Computed values

1. LaSc2Ni (P4/mmm, #123), Mn incorporated on the Ni sublattice, 1 in 8: DFT-HSE06 DOS within ~0.4 eV of E_F 0.852 states/eV per atom
2. Nb7Fe6 (R-3m): DFT-PBEsol DOS within ~0.4 eV of E_F 1.155 states/eV per atom, spin polarisation of the electronic states near the Fermi level -13.35 %, polycrystalline shear modulus in the Voigt-Reuss-Hill approximation 73.39 GPa, aggregate Young's modulus Y (VRH) 197.2 GPa, elastic stiffness coefficient c11 348.7 GPa, elastic stiffness coefficient c12 170.4 GPa
3. TiCoCu2 (Fmmm): DFT-PBEsol DOS within ~0.4 eV of E_F 0.427 states/eV per atom, polycrystalline shear modulus in the Voigt-Reuss-Hill approximation 72.40 GPa, aggregate Young's modulus Y (VRH) 192.5 GPa, ν (Hill average) 0.330, longitudinal wave velocity of the polycrystalline aggregate 5.879 km/s, transverse acoustic velocity v_T in polycrystalline form 2.963 km/s
4. Y2Pd3RhGe4 (C222, #21), In incorporated on the Pd sublattice (4-fold site), 1 in 9: r2SCAN+rVV10 DOS within ~0.4 eV of E_F 0.476 states/eV per atom